First-principles data

Calculations on VPt2S6 in C2/m (lattice parameters set to SnPt2S6 values) with rVV10 yield a density of states within about 0.2 eV of the Fermi level of 0.519 states/eV per atom, a spin polarisation near the Fermi level of 81.98 % and a largest spin moment on one atom of 1.159 μB. Calculations on Rh2Cu3 in I4/mmm (under an applied pressure of 4 GPa) with HISS (remark: doubtful: it relaxed to a cell whose proportions differ from the given one's by over 8%) yield a density of states within about 0.2 eV of the Fermi level of 0.361 states/eV per atom, a spin polarisation near the Fermi level of -30.75 % and a largest spin moment on one atom of 1.318 μB. Calculations on PtZn3 in P-6m2 with r2SCAN yield a density of states within about 0.2 eV of the Fermi level of 0.344 states/eV per atom, a mean Fermi velocity of 8.033 10⁵ m/s, a Drude plasma energy (mean over directions) of 7.091 eV, a Drude plasma energy (in the basal plane) of 6.533 eV, a Drude plasma energy (along c) of 8.092 eV and a resistivity times mean free path, ρλ (mean over directions) of 9.806 10⁻¹⁶ Ω m². With r2SCAN, we obtain for La6Al2O in Fm-3m (+1.5% strain along the [110] axis, no transverse cell relaxation) a density of states within about 0.2 eV of the Fermi level of 0.917 states/eV per atom, an energy relative to the unstrained cell of 1.496 meV/atom and a uniaxial stress, positive in tension of 1.096 GPa. With AM05, we obtain for YZrPt in P4/nmm a density of states within about 0.2 eV of the Fermi level of 0.930 states/eV per atom. Calculations on Ni2Ag3 in R-3m with PBEsol yield a density of states within about 0.2 eV of the Fermi level of 0.805 states/eV per atom, a spin polarisation near the Fermi level of -32.30 %, a shear modulus (Hill average) of 52.77 GPa, a Young's modulus (Hill average) of 141.8 GPa, an elastic constant C11 of 245.3 GPa and an elastic constant C12 of 118.0 GPa. Calculations on Mo2CuRh in I4/mmm (on the lattice of Mo2IrRh) with PBEsol yield a density of states within about 0.2 eV of the Fermi level of 1.317 states/eV per atom, a mean Fermi velocity of 2.816 10⁵ m/s, a Drude plasma energy (mean over directions) of 5.585 eV, a Drude plasma energy (in the basal plane) of 5.912 eV, a Drude plasma energy (along c) of 4.863 eV and a resistivity times mean free path, ρλ (mean over directions) of 6.768 10⁻¹⁶ Ω m². With r2SCAN, we obtain for TaSi in Pnma (under uniaxial strain of +0.5% in the [001] direction) a density of states within about 0.2 eV of the Fermi level of 0.464 states/eV per atom, an energy relative to the unstrained cell of 0.408 meV/atom and a uniaxial stress, positive in tension of 1.715 GPa. With r2SCAN+rVV10, we obtain for Heusler NbRu2Al a density of states within about 0.2 eV of the Fermi level of 0.046 states/eV per atom. With HSE06, we obtain for Ba2CoAuN in P4/mmm (under an applied pressure of 4.5 GPa) a density of states within about 0.2 eV of the Fermi level of 0.353 states/eV per atom. Calculations on Mo3W5 in C2 (lattice parameters set to Nb3W5 values) with LDA yield a density of states within about 0.2 eV of the Fermi level of 0.561 states/eV per atom. Calculations on MoAg in Amm2 with r2SCAN-L yield a density of states within about 0.2 eV of the Fermi level of 0.641 states/eV per atom.